First-principles data

| crystal | symmetry | system | functional | remark | result |
|---|---|---|---|---|---|
| gas-phase reaction TaCl2(OiPr)3 → TaCl2(OiPr)2 + OiPr | - | - | a collision-limit estimate on CCSD(T)//PBE0-D3(BJ) | not checked against measurements | upper limit of log10 k∞ (k∞ in s⁻¹) at 200 °C -28.7; upper limit of log10 k∞ (k∞ in s⁻¹) at 300 °C -20.1; upper limit of log10 k∞ (k∞ in s⁻¹) at 400 °C -14.0 |
| α-alumina | - | substitutional hafnium on the aluminum site (HfAl), charge 0, spin 1/2, about C3 symmetry, nucleus: Al with 6 O at 1.82 to 1.99 Å, 2.91 Å from the atom with the most spin, mean of 3 alike | r²SCAN on HSE06 geometries | the sign means little, as η is near 1 | aluminum-27 nuclear quadrupole coupling eQV_zz/h -2.42 MHz |
| intermediate in the gas-phase ligand metathesis NbI5 + BH3 → NbHI4 + BH2I | - | singlet, with both the old and the new bonds | ωB97X-D3(BJ) | - | relative entropy at 298 K and 1 bar (vs. separated reactants) -152.3 J/(mol K); d(Nb–B) of the additional bond between the reactants 2.77 Å; MBO of the extra Nb–B bond between the two reactants 0.22; Hirshfeld fragment charge (first reactant) 0.26 e |
| bare W(110) | - | reaction Hf(NMe2)4 → C8H23HfN4* + H* (by C-H scission; Hf(NMe2)4 = tetrakis(dimethylamido)hafnium) at a full inhibitor layer of 3-hexyne (bound by hexyne → C6H9* + ½ H2; 3.4 per nm²), less one molecule per cell,, 1.48 nm² cell, gas at 10 Pa | transition-state theory on r²SCAN+rVV10 | not checked against measurements; with estimated vibrations | kB T² d ln k/dT for the reaction from the adsorbed state at 250 °C 0.51 eV; log10(ν / s⁻¹) of the reaction out of the adsorbed state at 250 °C 8.5; log10 of the rate constant from the adsorbed state in s⁻¹ at 250 °C 3.6; log10 of the reverse rate constant in s⁻¹ at 250 °C 5.5; decadic logarithm of the reaction probability per incident molecule at 250 °C -8.1 |
| AgBi6S9 | C2/m | r2SCAN structure, axes b < a < c | r2SCAN | without dispersion, so weakly bound layers or chains may lie too far apart | resistivity scaling figure of merit ρλ (constant-λ approximation, from orientation-averaged σ) 66.8 ×10⁻¹⁶ Ω m² |
| amorphous In-Ga-Zn-O (In:Ga:Zn = 1:3:2) | - | Zn atom (neighbours O at 1.91, 1.93, 1.93 and 2.04 Å; nearest metal Zn at 2.90 Å; 3.13 Å from the defect) at interstitial H (charge 0; as H on metal; nearest metals Zn at 1.8 Å, Ga at 1.9 Å, Ga at 2.8 Å, Ga at 2.8 Å and Zn at 3.1 Å) | LAK on r²SCAN geometries | a learned potential made the glass; this form is never the stable one in HSE06 | s-orbital spin population in the atom's PAW sphere -0.004 electrons; p-orbital spin population in the atom's PAW sphere -0.004 electrons; local d spin magnetization in the PAW sphere 0.019 electrons |
| gaseous V(NH2)3⁺ | - | cation of: triamidovanadium | ωB97M-V//ωB97X-D3(BJ) | - | ground-state 2S + 1 value 2 |
| interstitially incorporated O2 molecule in amorphous InGaZnO4 prepared by melt quenching at 3 K/ps | - | at a site beside a void where it rests at charge 0 as a triplet O2 molecule, with O bonded to no metal, and O bonded to no metal, Fermi level at the conduction band minimum, against O2 gas | HISS | a learned potential made the glass; not checked against measurements, and a related check on crystals missed; without dispersion; one site in one model | formation energy at charge 0 1.11 eV; formation energy at charge -1 0.31 eV; formation energy at charge -2 -0.88 eV |
| hydroxylated m-ZrO2(-111) slab carrying 4.5 bridging OH per nm² | - | tetrakis(dimethylamido)zirconium adsorbed on a full inhibitor layer of bis(dimethylamino)dimethylsilane (bound by SiMe2(NMe2)2 + H* → SiC4H12N* + C2H7N; 2.3 per nm²), less one molecule per cell,, 1.33 nm² cell | ωB97M-V//r²SCAN+rVV10 | not checked against measurements | molecular adsorption energy (negative if bound) -2.36 eV |
| rutile GeO2 | P42/mnm | Ga on Ge's site | DD-RSH-CAM | a lower state may be missing; this method missed its lab check on levels | E_ZPL (electron capture, initial charge 0) 3.80 eV; lattice reorganization energy λ (e⁻ capture, initial q = 0) 1.56 eV; average phonon energy ⟨ħω⟩ for electron trapping at a defect of charge 0 59 meV; lower limit on the Huang–Rhys factor for electron capture by a center of charge 0 26.3; classical nonradiative multiphonon (NMP) barrier for electron capture in charge state 0 0.81 eV; peak photon energy emitted if electron capture by the 0 charge state is radiative 2.24 eV |
| In2O3 in the amorphous phase | - | O atom (bonded to 3 In at 2.06 to 2.12 Å), defect-free, quenched sample 3 | r²SCAN with semicore states | such values missed their lab check; a learned potential made the glass | ¹⁷O quadrupole coupling C_Q (eQV_zz/h) 3.61 MHz |
| bare Ru(0001) surface | - | Cl atom (in ClMoO; bonded to Mo) of reacted MoOCl4 (split into ClMoO (on Ru) and 3 × Cl (on Ru)), coverage 0.99 per nm² | PBEsol ΔSCF on r²SCAN+rVV10 geometries | its lab check passed, but had no case like this; other products may be lower | Cl 2p3/2 binding energy (referenced to the Fermi level, calibrated to one measured line) 198.33 eV |
| amorphous In-Ga-Zn-O (In:Ga:Zn = 2:1:1) | - | Zn atom (bonded to 4 O at 1.94 to 2.11 Å), defect-free, quenched sample 1 | HSE06 on r²SCAN geometries | such values missed their lab check; a learned potential made the glass | C_Q(⁶⁷Zn) 31.5 MHz |
| homogeneous gas reaction in which GeCl4 and AlI3 swap ligands to yield GeCl3I and AlClI2 | - | - | ωB97M-V//ωB97X-D3(BJ) | - | Eckart tunneling correction factor for the highest transition state at 100 °C 1; Eckart tunneling correction factor for the highest transition state at 200 °C 1; Eckart tunneling correction factor for the highest transition state at 300 °C 1; Eckart tunneling correction factor for the highest transition state at 400 °C 1 |
| BH/Rh(211) | - | - | optB88-vdW//rev-vdW-DF2 | the same calculation in rev-vdW-DF2 missed its lab check | reaction energy of formation from gaseous BH3 and gaseous H2 -2.13 eV |
| Si-Si bond cleavage in Si(OH)3-SiH3 (a cluster model of silicon) by F⁻ in aqueous solution | - | 3 further explicit waters, etchant at 1 mol/L, associative path | B3LYP-D4/C-PCM | this method missed its lab check | Gibbs free energy rise ΔG (25 °C, between the two barrier-defining points of ωB97M-V) 75.1 kJ/mol |